Calculated properties

Q: What does HSE06 hybrid DFT give for a Te-for-As substitution paired with an O-for-As substitution in zinc-blende gallium arsenide (F-43m) (charge +1, spin 1/2, about C1 symmetry, nucleus: O with 3 Ga at 1.97 to 2.02 Å, part of the defect, 3.04 Å from the atom with the most spin) (remark: this charge is never the stable one)?
A: The ¹⁷O A-tensor eigenvalue of smallest magnitude is -141 MHz, the intermediate-magnitude principal value of the ¹⁷O hyperfine tensor is -141 MHz, the oxygen-17 hyperfine interaction tensor eigenvalue farthest from zero is -158 MHz and the core correction A$_{1c}$ to the ¹⁷O Fermi-contact hyperfine coupling is 1.12 MHz.

Q: What does transition-state theory on RPBE give for an isolated Si adatom on θ-TaN (0001) whose next N sites are all taken by NH (remark: the same calculation in r2SCAN+rVV10 missed its lab check on barriers; an idealized termination; the prefactor is assumed, and may be tenfold off)?
A: The hopping rate per path in the easiest direction at 25 °C is 32 s⁻¹, the hopping rate per path in the easiest direction at 100 °C is 7400 s⁻¹, the hopping rate per path in the easiest direction at 250 °C is 4e+06 s⁻¹ and the hopping rate per path in the easiest direction at 400 °C is 1.4e+08 s⁻¹.

Task: estimate the DLPNO-CCSD(T)/CBS//B3LYP-D4 plus ωB97M-V/SMD solvation result for the aqueous oxidation of the Si-Si bond of SiH(NH2)2-SiH3 (a cluster model of silicon-rich nitride) by H2O2 (3 further explicit waters, etchant at 1 mol/L, an alternative to the lowest path found, multistep oxidation) (remark: this method missed its lab check).
Answer: ΔG‡ at 25 °C (maximum rise in G from the reactants or any prior minimum) 81.6 kJ mol⁻¹

Q: What does r2SCAN meta-GGA give for C on O's site next to Y on Zr's site in monoclinic ZrO2 (P21/c) (charge +2, at a 3-fold site of O, C1 symmetry, local vibrational mode: the 2nd highest of 2, mainly a stretch of O-C) (remark: its lab check passed, but had no case like this)?
A: The harmonic frequency ω is 922 cm^-1, the harmonic wavenumber ν̃ with the defect's carbon-12 atom replaced by carbon-13 is 900 cm^-1 and the harmonic frequency ω with an O atom 1.41 Å away from the defect's C labeled as ¹⁸O instead of ¹⁶O is 907 cm^-1.

Task: estimate the DD-PBE0 on r2SCAN geometries result for Ru interstitial in a-MgAl$_{2}$O$_{4}$ (charge +1, Fermi level at mid-gap, mean over cells' lowest sites) (remark: not checked against measurements; a learned potential made the glass).
Answer: solution energy relative to a free Ru atom -2.14 eV

Task: estimate the rev-vdW-DF2 result for the band of the C-H stretch of CH2 bonded to C and N (the lower in wavenumber of 2 such; one mode per cell) at the reacting site before the step O-Hf(NEtMe)(OH)2* + H2O → O-Hf(OH)3* + HNEtMe (earlier: Hf(NEtMe)4 binds at O-H and loses NEtMe as HNEtMe, then H2O replaces the grafted group's NEtMe with OH, releasing HNEtMe (twice)) on α-cristobalite SiO2(101) with 4.9 single silanols per nm² (1.6 nm² cell).
Answer: average length of the bonds undergoing the stretching vibration 1.110 angstrom

Q: What does r2SCAN+rVV10 give for the reaction Si-H + HBr → Si-Br + H2 of one molecule with one Si-H bond in silicon-rich hydrogenated amorphous silicon nitride (SiN:H) with 13% H (modelled as Si52N56H16) (at one 1.48 Å bond picked as typical, with the attacked Si bonded to 1 H, 2 N and 1 Si, and the leaving H to 1 Si, with the molecule beside it, before it reacts) (remark: the glass is a bond-switching model; other bonds change too; the molecule is no longer intact at the start)?
A: The net atomic charge on the attacked Si (Bader) is 1.92 e, the partial charge (Bader) on the leaving H is 0.48 e, the Bader charge on the Br atom of the molecule is -0.64 e and the q$_{Bader}$(transferred H) is -0.64 e.

Task: estimate the r2SCAN meta-GGA result for an O atom (bonded to 2 In and 1 Ga; 3.00 Å from the defect) at an O vacancy holding two H (charge +2; as one H on metal and a hydroxyl; the missing O was bonded to 1 In and 2 Ga; nearest metals Ga at 2.0 Å, Ga at 2.1 Å, In at 2.4 Å, In at 3.0 Å and Ga at 3.7 Å) in amorphous In-Ga oxide (In:Ga = 2:1) (remark: such values missed their lab check; a learned potential made the glass).
Answer: C_Q(¹⁷O) 4.31 MHz and η (EFG) 0.57